Calculated properties

## dissociation of adsorbed SiH2I2 into SiH2I* and I* on the Ni/Si-terminated (111) surface of NiSi at an EtCp precoverage of 1.9 nm⁻², 1.54 nm² cell
rev-vdW-DF2 results
d_TS(Si-I), breaking bond: 2.85 Å
imaginary frequency of the transition state (magnitude, rigid slab): 16 cm⁻¹
Bader charge on the adsorbate in the transition state (net): -0.34 e
ZPE correction to the forward barrier: 0.01 eV